Relaxed structures from a DFT study of an N vacancy near the interface of Si3N4 on GaN(1-100)

They can include metastable forms and reference structures, such as a clean host or a free molecule. Learned potentials proposed many of the starting structures, and made any amorphous part.

A periodic cell (Ga80H18N149Si50, charge -2, net moment 1 μB), relaxed in HSE06:
297
Lattice="12.7344 0 0 0 10.3688 0 -0.7444 -0.0573 24.4299" pbc="T T T"
Ga 4.576 2.201 0.412
Ga 7.767 2.57 0.436
Ga 10.94 2.433 0.544
N 4.567 4.529 0.547
N 1.409 9.587 0.61
N 10.824 4.455 0.745
N 7.693 4.585 0.688
N 1.253 4.684 0.689
N 10.855 9.682 0.691
N 4.883 9.562 0.775
Ga 1.577 2.567 0.944
Ga 1.283 7.693 0.904
Ga 4.571 7.697 0.913
Ga 10.839 7.726 0.937
Ga 7.714 7.692 0.954
N 7.819 9.623 0.967
N 6.281 1.947 1.55
N 9.325 1.944 1.538
Ga 12.573 10.339 1.513
Ga 3.192 0.125 1.622
N 12.476 1.905 1.583
Ga 2.943 5.119 1.568
Ga 9.374 0.01 1.73
Ga 6.085 5.098 1.668
Ga 9.27 5.122 1.729
Ga 12.433 5.16 1.701
N 2.919 7.082 1.738
Ga 6.252 0.02 1.763
N 6.129 7.03 1.843
N 9.286 7.059 1.876
N 12.409 7.112 1.856
Ga 2.775 2.565 3.228
Ga 6.11 2.547 3.401
Ga 9.293 2.546 3.433
Ga 12.474 2.524 3.44
N 12.507 9.715 3.433
N 6.111 4.489 3.505
N 9.284 4.488 3.546
N 12.462 4.487 3.522
N 2.946 4.554 3.467
Ga 2.929 7.72 3.55
N 2.967 9.654 3.489
Ga 6.116 7.745 3.605
Ga 9.298 7.744 3.639
Ga 12.468 7.765 3.619
N 6.152 9.707 3.579
N 9.342 9.708 3.555
N 4.469 1.947 4.304
Ga 4.511 -0.006 4.396
N 1.301 1.913 4.437
N 7.708 1.929 4.403
N 10.877 1.924 4.41
Ga 1.352 5.139 4.4
Ga 4.512 5.14 4.411
Ga 7.688 5.142 4.442
Ga 1.377 10.343 4.359
Ga 10.95 10.346 4.417
Ga 10.889 5.136 4.454
N 1.332 7.094 4.487
N 4.523 7.096 4.492
N 7.702 7.096 4.529
N 10.885 7.094 4.539
Ga 7.739 10.351 4.454
Ga 1.346 2.556 6.241
Ga 4.511 2.565 6.174
Ga 7.712 2.564 6.245
N 1.354 9.697 6.238
Ga 10.903 2.551 6.255
N 1.354 4.512 6.27
N 4.531 4.516 6.27
N 7.703 4.514 6.291
N 10.888 4.503 6.304
Ga 1.349 7.744 6.291
Ga 7.702 7.746 6.331
Ga 10.89 7.739 6.338
Ga 4.523 7.76 6.292
N 4.529 9.719 6.258
N 7.734 9.702 6.284
N 10.932 9.697 6.271
Ga 6.123 -0.009 7.144
N 2.948 1.935 7.182
N 6.107 1.946 7.178
N 9.307 1.925 7.198
N 12.495 1.919 7.215
Ga 9.289 5.141 7.216
Ga 12.499 5.136 7.192
Ga 2.946 5.153 7.188
Ga 6.111 5.156 7.204
N 2.938 7.11 7.221
N 6.107 7.114 7.243
N 12.492 7.092 7.227
Ga -0.21 10.335 7.18
Ga 2.932 10.348 7.158
Ga 9.332 10.338 7.163
N 9.288 7.095 7.252
Ga 2.966 2.585 9.015
Ga 6.133 2.593 9.032
Ga 9.322 2.554 9.04
N -0.228 4.491 9.043
Ga -0.255 7.728 9.04
Ga 2.939 7.758 9.034
N -0.198 9.684 9.032
N 2.946 9.715 9.008
N 6.135 9.73 8.969
N 9.329 9.684 8.986
Ga -0.215 2.538 9.052
N 2.968 4.536 9.052
N 6.128 4.538 9.058
N 9.277 4.503 9.07
Ga 9.271 7.728 9.073
Ga 6.115 7.771 9.062
Ga 4.551 0.035 9.86
Ga 7.737 -0.015 9.861
Ga 10.895 5.098 9.948
N 10.877 7.052 9.948
Ga 10.92 10.293 9.904
N 1.404 1.913 9.996
N 7.733 1.95 9.987
N 10.924 1.88 9.979
N 4.535 1.995 10.004
Ga 1.364 5.135 9.957
Ga 4.559 5.178 10.005
Ga 7.691 5.156 10.035
N 1.339 7.097 9.952
N 4.519 7.132 9.985
N 7.677 7.109 10.04
Ga 1.385 10.326 9.984
N 7.747 9.69 11.635
N 4.604 9.784 11.639
N 10.938 9.592 11.691
Ga 1.45 2.529 11.834
Ga 10.962 2.464 11.827
Ga 7.78 2.598 11.845
N 10.893 4.407 11.761
N 1.397 4.475 11.788
Ga 10.827 7.648 11.767
Ga 1.289 7.739 11.753
Ga 4.476 7.827 11.78
Ga 4.553 2.674 11.862
N 4.599 4.622 11.88
N 7.647 4.551 11.908
Ga 7.643 7.765 11.89
N 1.425 9.697 11.856
Ga 6.215 0.048 12.54
N 6.161 1.97 12.644
N -0.306 6.969 12.648
Ga 9.348 10.151 12.613
Ga -0.243 4.967 12.713
N 2.846 7.105 12.71
Ga -0.238 10.254 12.745
N 9.368 1.743 12.787
N -0.104 1.86 12.758
Ga 9.321 4.962 12.79
Ga 2.936 5.168 12.764
N 9.262 6.945 12.769
Ga 3.129 10.337 12.763
N 5.993 7.375 12.933
N 3.026 1.933 12.985
Ga 6.108 5.302 13.04
H 6.154 2.15 13.647
N 3.842 9.168 14.136
H 11.968 9.877 14.138
Si 2.669 7.985 14.235
N 8.962 9.2 14.198
Si -0.298 7.428 14.315
N 9.307 3.889 14.375
N -0.296 4.056 14.36
N 3.167 4.352 14.417
Si 9.273 7.543 14.445
Si 5.453 8.553 14.353
N 6.371 9.97 14.367
Si 9.578 2.198 14.505
Si -0.103 2.392 14.466
N 1.058 8.457 14.627
Si 2.904 2.669 14.658
N 6.011 5 14.989
N 10.876 7.512 14.97
N 11.165 1.785 15.116
Si 7.879 10.042 15.179
N 1.399 2.148 15.407
N 0.286 6.304 15.447
Si 4.47 4.429 15.535
N 8.42 6.318 15.489
H 11.171 0.872 15.55
N 8.589 1.23 15.618
N 2.879 7.159 15.697
N 4.253 2.665 15.822
N 5.573 7.577 15.752
Si 9.189 4.684 15.864
Si -0.351 4.832 15.864
Si 6.755 6.304 16.034
H 10.933 7.28 15.954
Si 1.28 7.464 16.114
H 7.333 3.526 16.501
N 10.785 4.862 16.521
N 7.702 9.033 16.53
Si 4.197 7.124 16.704
H 6.728 8.791 16.676
N 2.232 0.108 16.91
N 8.275 3.554 16.887
N 4.264 5.381 16.991
H 1.583 4.874 17.133
Si 1.627 1.753 17.161
N 0.648 4.497 17.243
Si 8.675 1.875 17.295
Si 4.419 2.247 17.489
H 9.929 9.762 17.546
N 0.823 8.03 17.6
N 6.614 6.251 17.883
Si 8.556 9.453 17.928
Si 1.055 9.731 17.893
N 4.802 0.6 18.009
N 12.059 9.943 17.966
Si 10.891 5.334 18.139
N 3.847 8.108 18.087
Si 3.445 9.855 18.113
N 2.849 2.506 18.177
N 5.635 3.297 18.219
N 7.764 0.653 18.272
N 0.25 1.991 18.285
N 10.117 2.108 18.278
Si 5.37 5.093 18.259
N 10.958 7.025 18.34
Si 12.12 8.214 18.52
Si 11.511 1.041 18.731
Si 0.393 3.692 18.742
H 2.347 6.201 18.881
N 8.496 8.057 18.93
Si 6.234 0.267 18.998
N 9.361 5.129 18.98
N 11.595 4.204 19.244
Si 6.892 7.495 19.259
N 2.119 9.89 19.26
Si 9.987 3.511 19.424
Si 9.57 6.834 19.407
Si 3.429 7.014 19.435
N 6.074 8.994 19.375
N 4.772 5.856 19.714
Si 5.833 2.767 19.892
Si 2.765 2.881 19.919
N 1.579 4.169 19.925
H 7.554 4.342 19.882
N -0.093 8.411 20.117
H 5.436 8.937 20.165
N 11.058 0.464 20.371
N 6.063 1.165 20.462
N 4.351 3.26 20.477
N 7.006 3.818 20.564
Si 1.529 9.002 20.578
N 2.843 7.862 20.822
N 9.491 2.829 20.94
H -0.587 3.302 21.005
N 10.019 6.886 21.015
N 6.946 7.191 20.971
Si 4.772 4.788 21.119
N 2.189 1.869 21.15
H 10.707 6.161 21.241
Si 11.909 9.538 21.203
H 7.002 6.225 21.253
Si 1.738 4.988 21.489
H 2.948 1.39 21.631
Si 10.648 1.706 21.584
N -0.592 2.494 21.613
N 0.712 9.872 21.848
Si 8.047 3.216 21.876
N 3.344 5.16 21.881
Si 5.939 0.952 22.252
Si 0.985 2.343 22.291
N 1.166 6.419 22.348
Si 9.818 7.82 22.395
Si 6.987 8.227 22.424
H 11.571 3.932 22.472
Si 2.614 7.475 22.516
N 11.004 9.056 22.539
N 8.548 9.013 22.627
N 5.8 9.523 22.586
N 1.177 3.968 22.692
N 5.584 4.841 22.668
N 8.452 4.59 22.848
N 11.436 4.882 22.826
N 7.146 2.073 22.875
N 2.689 9.184 23.102
N 4.486 1.165 23.187
N 10.137 1.308 23.199
Si 0.303 5.253 23.446
Si 4.07 5.281 23.441
Si 9.849 10.008 23.395
Si 6.995 5.308 23.518
Si 4.248 9.843 23.485
Si 1.243 10.117 23.459
Si 9.949 5.154 23.581
N 3.767 6.924 23.633
N 6.92 7.004 23.633
N 1.078 1.438 23.724
N 9.894 6.816 23.739
H -0.045 6.876 24.054
H 7.005 9.823 24.414

A periodic cell (Ga80H18N149Si50, charge -2, net moment 1 μB), relaxed in HSE06:
297
Lattice="12.7344 0 0 0 10.3688 0 -0.7444 -0.0573 24.4299" pbc="T T T"
Ga 4.675 2.501 0.259
Ga 7.785 2.597 0.441
N 4.667 4.636 0.518
Ga 10.989 2.424 0.57
N 1.389 9.519 0.612
N 10.845 4.453 0.747
N 7.723 4.615 0.686
N 1.306 4.858 0.699
N 10.831 9.676 0.681
N 4.744 9.696 0.82
Ga 2.347 2.248 0.863
Ga 1.247 7.602 0.876
Ga 10.843 7.726 0.933
Ga 4.564 7.763 0.907
Ga 7.724 7.735 0.957
N 7.767 9.671 0.972
N 6.221 2.015 1.524
N 9.312 1.959 1.536
Ga 2.979 5.128 1.542
Ga 12.56 10.349 1.511
N 12.45 1.861 1.629
Ga 9.361 0.025 1.722
Ga 9.301 5.137 1.727
Ga 12.466 5.13 1.694
Ga 6.138 5.174 1.67
N 2.942 7.107 1.737
Ga 2.968 10.29 1.693
Ga 6.197 0.084 1.759
N 6.126 7.104 1.836
N 9.28 7.077 1.877
N 12.384 7.094 1.868
Ga 2.836 2.527 3.366
Ga 12.484 2.507 3.408
Ga 6.122 2.581 3.395
Ga 9.311 2.553 3.43
N 2.957 4.522 3.449
N 12.508 9.696 3.449
N 6.125 4.521 3.497
N 9.295 4.497 3.545
N 12.475 4.473 3.523
N 2.953 9.629 3.539
Ga 2.928 7.691 3.559
Ga 6.119 7.771 3.609
Ga 9.306 7.754 3.639
Ga 12.468 7.753 3.618
N 6.144 9.735 3.573
N 9.339 9.718 3.55
N 4.503 1.941 4.337
Ga 7.74 -0.004 4.448
N 7.709 1.944 4.393
N 10.882 1.926 4.424
Ga 1.354 5.121 4.393
Ga 4.521 5.142 4.408
Ga 7.704 5.157 4.444
Ga 1.35 10.331 4.389
Ga 4.517 10.355 4.417
Ga 10.951 10.352 4.413
N 1.31 1.906 4.45
Ga 10.904 5.132 4.451
N 1.336 7.074 4.492
N 4.53 7.095 4.497
N 7.702 7.111 4.528
N 10.884 7.089 4.544
Ga 4.527 2.565 6.204
Ga 7.718 2.569 6.242
Ga 1.344 2.554 6.256
Ga 10.905 2.551 6.256
N 1.361 4.507 6.271
N 4.538 4.515 6.268
N 7.708 4.518 6.289
N 10.894 4.503 6.306
Ga 1.35 7.732 6.294
Ga 10.892 7.738 6.339
Ga 4.527 7.754 6.299
Ga 7.707 7.752 6.331
N 1.353 9.689 6.256
N 4.53 9.715 6.268
N 7.734 9.709 6.278
N 10.931 9.696 6.273
Ga 6.129 -0.01 7.149
N 2.953 1.931 7.19
N 6.119 1.946 7.187
N 9.308 1.926 7.201
N 12.497 1.914 7.221
Ga 9.296 5.142 7.216
Ga 12.503 5.133 7.192
Ga 2.951 5.15 7.19
Ga 6.119 5.159 7.205
N 2.941 7.106 7.224
N 6.112 7.116 7.245
N 12.494 7.088 7.229
Ga -0.216 10.33 7.189
Ga 2.933 10.344 7.168
Ga 9.334 10.34 7.163
N 9.289 7.096 7.253
Ga 2.969 2.582 9.023
Ga 6.14 2.593 9.04
Ga 9.324 2.553 9.042
N -0.224 4.488 9.043
Ga -0.254 7.724 9.041
Ga 2.941 7.755 9.037
N -0.197 9.68 9.038
N 2.949 9.711 9.015
N 6.139 9.729 8.972
N 9.33 9.683 8.986
Ga -0.213 2.535 9.057
N 2.972 4.533 9.053
N 6.132 4.537 9.057
N 9.28 4.503 9.069
Ga 9.273 7.727 9.073
Ga 6.119 7.77 9.064
Ga 4.555 0.033 9.864
Ga 7.741 -0.016 9.864
Ga 10.898 5.096 9.948
N 10.878 7.05 9.947
Ga 10.92 10.29 9.908
N 1.406 1.91 9.998
N 7.737 1.948 9.992
N 10.925 1.877 9.981
N 4.54 1.993 10.008
Ga 1.367 5.132 9.958
Ga 4.564 5.176 10.005
Ga 7.695 5.155 10.036
N 1.342 7.094 9.952
N 4.523 7.13 9.984
N 7.68 7.108 10.041
Ga 1.385 10.323 9.988
N 7.75 9.688 11.637
N 4.608 9.783 11.641
N 10.939 9.589 11.694
Ga 1.452 2.525 11.836
Ga 10.964 2.461 11.829
Ga 7.784 2.597 11.849
N 10.895 4.403 11.759
N 1.399 4.471 11.788
Ga 10.828 7.645 11.765
Ga 1.291 7.736 11.752
Ga 4.48 7.825 11.779
Ga 4.556 2.671 11.866
N 7.65 4.549 11.907
N 4.603 4.619 11.879
Ga 7.645 7.763 11.891
N 1.427 9.694 11.858
Ga 6.218 0.047 12.542
N 6.163 1.969 12.647
N -0.305 6.963 12.641
Ga 9.35 10.148 12.617
Ga -0.241 4.962 12.712
N 2.85 7.101 12.705
Ga -0.236 10.249 12.747
N 9.371 1.739 12.788
N -0.102 1.856 12.757
Ga 9.323 4.959 12.789
Ga 2.939 5.165 12.762
N 9.264 6.942 12.767
Ga 3.131 10.335 12.764
N 5.995 7.373 12.932
N 3.027 1.93 12.985
Ga 6.112 5.3 13.04
H 6.156 2.147 13.651
N 3.844 9.164 14.134
H 11.97 9.877 14.142
Si 2.672 7.98 14.229
N 8.963 9.196 14.2
Si -0.297 7.42 14.308
N 9.306 3.885 14.372
N -0.298 4.05 14.359
N 3.17 4.348 14.414
Si 9.275 7.539 14.444
Si 5.455 8.55 14.351
N 6.372 9.967 14.368
Si 9.579 2.194 14.506
Si -0.103 2.388 14.465
N 1.06 8.449 14.616
Si 2.904 2.667 14.658
N 6.015 4.997 14.987
N 10.879 7.507 14.966
N 11.165 1.781 15.117
Si 7.88 10.039 15.181
N 1.398 2.149 15.406
N 0.29 6.294 15.436
Si 4.473 4.426 15.531
N 8.422 6.315 15.487
H 11.171 0.87 15.556
N 8.589 1.226 15.619
N 2.88 7.152 15.69
N 5.575 7.573 15.748
N 4.254 2.662 15.82
Si 9.19 4.681 15.861
Si -0.349 4.825 15.863
H 10.935 7.274 15.95
Si 6.758 6.303 16.034
Si 1.28 7.456 16.102
H 7.335 3.517 16.477
N 10.786 4.854 16.516
N 7.701 9.03 16.532
Si 4.197 7.121 16.697
H 6.726 8.789 16.677
N 2.228 0.113 16.904
N 8.27 3.551 16.879
N 4.266 5.378 16.985
H 1.586 4.875 17.132
Si 1.623 1.758 17.162
N 0.651 4.499 17.247
Si 8.673 1.875 17.294
Si 4.415 2.247 17.488
N 0.806 8.031 17.576
H 9.921 9.757 17.56
N 6.614 6.251 17.881
Si 8.546 9.452 17.935
Si 1.044 9.729 17.875
N 12.049 9.95 17.945
N 4.791 0.602 18.012
Si 10.883 5.334 18.132
N 3.843 8.105 18.077
Si 3.434 9.851 18.108
N 2.846 2.512 18.174
N 5.631 3.295 18.22
N 7.757 0.654 18.27
N 0.248 1.997 18.288
N 10.115 2.111 18.275
Si 5.373 5.09 18.252
N 10.929 7.028 18.313
Si 12.096 8.215 18.485
Si 11.51 1.045 18.727
Si 0.397 3.7 18.752
H 2.352 6.189 18.851
N 8.479 8.059 18.942
Si 6.227 0.273 18.996
N 9.355 5.124 18.972
N 11.594 4.212 19.242
N 2.099 9.872 19.247
Si 6.875 7.501 19.267
Si 9.988 3.512 19.423
Si 9.556 6.83 19.401
Si 3.425 7.003 19.418
N 6.059 9.001 19.365
N 4.774 5.853 19.705
Si 5.832 2.768 19.892
Si 2.763 2.877 19.917
N 1.588 4.175 19.938
H 7.551 4.348 19.875
N -0.126 8.385 20.083
H 5.406 8.942 20.143
N 11.059 0.463 20.364
N 6.065 1.168 20.463
N 4.348 3.259 20.485
Si 1.499 8.961 20.545
N 7.006 3.822 20.558
N 2.828 7.846 20.799
N 9.49 2.828 20.934
H -0.596 3.317 21.013
N 9.999 6.883 21.01
N 6.909 7.218 20.984
N 2.161 1.847 21.119
Si 4.787 4.787 21.112
H 10.692 6.165 21.239
Si 11.88 9.51 21.18
H 6.865 6.258 21.282
Si 1.767 4.974 21.515
H 2.895 1.312 21.573
Si 10.646 1.704 21.585
N -0.598 2.5 21.61
N 0.688 9.795 21.828
Si 8.056 3.229 21.874
N 3.376 5.188 21.895
Si 5.945 0.977 22.254
Si 0.974 2.322 22.285
N 1.201 6.405 22.372
Si 9.785 7.818 22.392
Si 6.957 8.255 22.437
H 11.594 3.935 22.495
Si 2.631 7.492 22.5
N 10.974 9.051 22.523
N 5.629 4.883 22.643
N 8.523 9.024 22.622
N 5.773 9.564 22.63
N 1.207 3.94 22.709
N 8.477 4.598 22.843
N 11.467 4.89 22.837
N 7.15 2.095 22.877
N 2.689 9.203 23.078
N 4.495 1.242 23.178
N 10.131 1.307 23.195
Si 4.144 5.38 23.422
Si 1.204 10.046 23.43
Si 9.835 10.012 23.389
Si 0.337 5.239 23.463
Si 7.035 5.335 23.514
Si 4.2 9.931 23.499
Si 9.975 5.153 23.586
N 3.827 7.014 23.609
N 6.915 7.028 23.643
N 1.036 1.341 23.664
N 9.872 6.815 23.736
H -0.104 7.017 23.951
H 6.971 9.866 24.417

A periodic cell (Ga80H18N149Si50, charge -3), relaxed in HSE06:
297
Lattice="12.7344 0 0 0 10.3688 0 -0.7444 -0.0573 24.4299" pbc="T T T"
Ga 4.693 2.404 0.275
Ga 7.786 2.582 0.442
N 4.661 4.606 0.523
Ga 10.98 2.413 0.575
N 1.369 9.45 0.579
N 10.834 4.446 0.74
N 7.716 4.599 0.682
N 1.274 5.029 0.695
N 10.829 9.667 0.671
N 4.826 9.606 0.787
Ga 1.231 7.525 0.851
Ga 4.572 7.708 0.903
Ga 10.831 7.726 0.931
Ga 2.461 2.116 0.965
Ga 7.719 7.719 0.954
N 7.793 9.652 0.97
N 6.252 1.985 1.532
N 9.304 1.954 1.537
Ga 2.955 5.058 1.545
Ga 12.588 10.328 1.491
Ga 3.026 10.257 1.645
Ga 9.376 0.022 1.72
N 12.383 1.821 1.657
Ga 6.125 5.147 1.672
Ga 9.292 5.129 1.724
Ga 12.443 5.137 1.7
N 2.951 7.081 1.734
Ga 6.214 0.053 1.75
N 6.139 7.071 1.844
N 9.273 7.066 1.879
N 12.355 7.099 1.875
Ga 2.786 2.61 3.325
Ga 9.307 2.547 3.429
Ga 12.485 2.5 3.406
Ga 6.107 2.568 3.394
N 6.119 4.509 3.506
N 9.29 4.493 3.546
N 12.47 4.472 3.528
N 2.948 4.588 3.503
Ga 2.929 7.68 3.544
N 2.961 9.612 3.533
N 12.513 9.699 3.453
Ga 6.119 7.768 3.605
Ga 9.304 7.751 3.637
Ga 12.464 7.765 3.616
N 6.147 9.732 3.575
N 9.343 9.716 3.553
N 4.484 1.951 4.331
Ga 4.506 -0.004 4.398
Ga 7.741 -0.004 4.444
N 7.705 1.942 4.4
N 10.872 1.929 4.436
Ga 1.341 5.144 4.405
Ga 10.9 5.132 4.449
Ga 4.522 5.159 4.419
Ga 7.698 5.154 4.44
Ga 1.368 10.34 4.366
Ga 10.959 10.357 4.406
N 1.301 1.912 4.464
N 1.325 7.09 4.497
N 4.539 7.106 4.505
N 7.703 7.109 4.532
N 10.88 7.089 4.549
Ga 4.519 2.569 6.187
Ga 7.714 2.571 6.24
Ga 1.338 2.559 6.253
Ga 10.901 2.554 6.258
N 1.352 4.514 6.287
N 4.538 4.52 6.282
N 7.706 4.521 6.294
N 10.89 4.507 6.313
Ga 1.348 7.747 6.29
Ga 10.89 7.743 6.337
Ga 4.525 7.768 6.296
Ga 7.705 7.755 6.329
N 1.354 9.7 6.257
N 4.529 9.726 6.268
N 7.733 9.712 6.282
N 10.93 9.7 6.277
Ga 6.126 -0.003 7.143
Ga 2.932 -0.015 7.162
N 2.95 1.94 7.195
N 9.303 1.93 7.209
N 12.491 1.92 7.232
N 6.114 1.952 7.19
Ga 9.293 5.147 7.215
Ga 12.498 5.14 7.196
Ga 2.947 5.157 7.187
Ga 6.116 5.163 7.206
N 2.94 7.113 7.226
N 12.491 7.096 7.235
Ga -0.214 10.337 7.182
Ga 9.333 10.345 7.16
N 6.111 7.121 7.25
N 9.287 7.101 7.259
Ga 2.967 2.589 9.02
Ga 6.136 2.598 9.036
Ga 9.32 2.558 9.043
Ga -0.256 7.731 9.04
Ga 2.939 7.761 9.033
N -0.199 9.686 9.041
N 2.947 9.718 9.017
N 6.136 9.735 8.974
N 9.328 9.688 8.99
Ga -0.217 2.541 9.058
N -0.229 4.494 9.053
N 2.969 4.54 9.059
N 6.131 4.543 9.064
N 9.277 4.508 9.075
Ga 9.271 7.732 9.073
Ga 6.117 7.776 9.063
Ga 4.552 0.039 9.862
Ga 7.738 -0.011 9.863
Ga 10.919 10.296 9.906
N 1.404 1.916 10.003
N 10.921 1.882 9.987
N 4.537 1.999 10.012
N 7.733 1.953 9.997
Ga 1.365 5.138 9.959
Ga 10.895 5.101 9.951
Ga 4.561 5.181 10.005
Ga 7.692 5.16 10.037
N 1.339 7.1 9.956
N 4.521 7.135 9.987
N 7.678 7.113 10.046
N 10.876 7.055 9.952
Ga 1.384 10.329 9.986
N 7.747 9.692 11.639
N 4.605 9.787 11.643
N 10.938 9.593 11.696
Ga 1.45 2.53 11.837
Ga 10.961 2.465 11.83
Ga 7.78 2.601 11.849
N 10.892 4.408 11.765
N 1.397 4.475 11.793
Ga 10.826 7.649 11.767
Ga 1.289 7.74 11.753
Ga 4.477 7.829 11.779
Ga 4.553 2.675 11.866
N 4.6 4.623 11.883
N 7.647 4.554 11.911
Ga 7.643 7.767 11.892
N 1.425 9.698 11.861
Ga 6.215 0.051 12.543
N -0.308 6.967 12.647
Ga 9.348 10.151 12.616
N 6.16 1.972 12.651
Ga -0.243 4.965 12.715
N 2.848 7.104 12.708
Ga -0.238 10.254 12.748
N 9.368 1.742 12.79
N -0.105 1.86 12.761
Ga 9.32 4.962 12.792
Ga 2.937 5.168 12.765
N 9.262 6.945 12.771
Ga 3.128 10.338 12.765
N 5.993 7.376 12.935
N 3.025 1.932 12.989
Ga 6.108 5.301 13.042
H 6.153 2.151 13.655
N 3.842 9.166 14.137
H 11.972 9.88 14.143
Si 2.67 7.983 14.232
N 8.962 9.197 14.199
Si -0.299 7.423 14.314
N 9.305 3.886 14.374
N -0.296 4.052 14.362
N 3.166 4.349 14.417
Si 9.273 7.54 14.448
Si 5.453 8.55 14.353
N 6.37 9.968 14.369
Si 9.577 2.195 14.507
Si -0.104 2.389 14.468
N 1.058 8.451 14.621
Si 2.899 2.668 14.663
N 6.011 4.994 14.988
N 10.877 7.51 14.972
N 11.163 1.783 15.117
Si 7.879 10.039 15.181
N 1.395 2.147 15.411
N 0.288 6.297 15.441
Si 4.469 4.424 15.535
N 8.419 6.313 15.489
H 11.17 0.875 15.563
N 8.588 1.226 15.617
N 2.879 7.152 15.69
N 5.572 7.572 15.749
N 4.246 2.662 15.827
Si 9.189 4.68 15.864
Si -0.348 4.826 15.868
Si 6.754 6.299 16.037
H 10.933 7.276 15.956
Si 1.281 7.457 16.107
H 7.333 3.517 16.488
N 10.786 4.854 16.516
N 7.702 9.024 16.527
Si 4.195 7.119 16.701
H 6.727 8.788 16.677
N 2.226 0.109 16.907
N 8.271 3.548 16.88
N 4.263 5.377 16.987
H 1.584 4.875 17.139
Si 1.622 1.753 17.171
N 0.65 4.496 17.25
Si 8.675 1.872 17.296
Si 4.409 2.244 17.497
H 9.924 9.751 17.547
N 0.811 8.029 17.582
N 6.61 6.245 17.881
Si 8.551 9.446 17.929
Si 1.046 9.728 17.886
N 12.051 9.946 17.947
N 4.793 0.596 18.007
Si 10.885 5.33 18.134
N 3.842 8.101 18.078
Si 3.435 9.848 18.113
N 2.842 2.504 18.188
N 5.633 3.291 18.213
N 7.761 0.647 18.26
N 0.246 1.993 18.289
N 10.117 2.107 18.272
Si 5.367 5.084 18.258
N 10.937 7.024 18.314
Si 12.102 8.212 18.495
Si 11.51 1.039 18.733
Si 0.399 3.696 18.759
H 2.349 6.19 18.851
N 8.486 8.052 18.932
Si 6.231 0.264 18.99
N 9.356 5.122 18.969
N 11.593 4.207 19.239
Si 6.883 7.493 19.263
N 2.104 9.877 19.253
Si 9.989 3.508 19.425
Si 9.562 6.826 19.404
Si 3.423 6.998 19.425
N 6.065 8.991 19.357
N 4.764 5.838 19.709
Si 5.84 2.759 19.887
Si 2.755 2.872 19.944
N 1.582 4.172 19.943
H 7.557 4.342 19.873
N -0.116 8.389 20.086
H 5.432 8.938 20.153
N 11.059 0.461 20.363
N 6.078 1.158 20.452
N 4.355 3.24 20.473
N 7.012 3.81 20.551
Si 1.509 8.969 20.56
N 2.841 7.848 20.799
N 9.49 2.822 20.93
H -0.593 3.312 21.02
N 10.005 6.876 21.008
N 6.922 7.195 20.971
Si 4.773 4.766 21.117
N 2.161 1.88 21.178
Si 11.889 9.512 21.186
H 10.684 6.146 21.251
H 6.862 6.235 21.267
Si 1.746 4.97 21.533
H 2.902 1.362 21.643
Si 10.647 1.701 21.59
N -0.602 2.498 21.618
N 0.693 9.807 21.83
Si 8.054 3.217 21.873
N 3.359 5.126 21.902
Si 5.96 0.95 22.245
Si 0.954 2.344 22.346
N 1.2 6.43 22.349
Si 9.787 7.812 22.39
Si 6.966 8.235 22.429
H 11.582 3.961 22.48
Si 2.627 7.501 22.505
N 10.973 9.046 22.515
N 5.619 4.865 22.639
N 8.524 9.014 22.608
N 5.786 9.535 22.594
N 1.154 3.974 22.738
N 8.464 4.59 22.837
N 11.437 4.918 22.806
N 7.157 2.077 22.868
N 2.691 9.203 23.072
N 4.518 1.202 23.164
N 10.121 1.299 23.189
Si 4.123 5.34 23.427
Si 9.834 10.004 23.386
Si 1.199 10.052 23.448
Si 0.292 5.316 23.456
Si 7.021 5.32 23.512
Si 4.224 9.889 23.491
Si 9.957 5.152 23.583
N 3.817 6.979 23.593
N 6.909 7.013 23.636
N 1.006 1.346 23.704
N 9.844 6.812 23.736
H -0.219 7.036 23.901
H 6.993 9.848 24.416
